Simulation summary

Compound & Case & Method & Remark & Adsorption energy (negative if bound) [eV] \\
\hline
clean AlAs(110) & reaction InCl(g) → InCl* (adsorption of a growth species), 1.36 nm² cell & rev-vdW-DF2//r²SCAN+rVV10 & not checked against measurements & -1.74 \\